Calculated properties

HSE06+D3(BJ) run on Hf2Nb2SeS3Te4 (P1) (remark: doubtful: it includes the strain energy of another functional's geometry) finished: energy of mixing from HfNbSe2Te2 and HfNbS2Te2 in the Cm structure = 6.117 meV/atom